## TaWC2 in R-3m
PBEsol results
DOS within ~0.2 eV of E_F: 0.389 states/eV per atom
average Fermi velocity: 7.215 10⁵ m/s

## monoclinic Hf3ZrO8 in P2/m, no. 10, P = 3 GPa
LAK results
directionally averaged hole effective mass (harmonic mean): 1.952 m_0

## tetragonal Li2CrFeO4 in I-4m2, no. 119
MACE-MPA-0 (machine-learned potential) results
average volume per atom: 9.3 Å³ per atom

## Gd3CdAlS7 in P63
PBE+U results
largest local spin magnetic moment μ_spin: 6.860 Bohr magnetons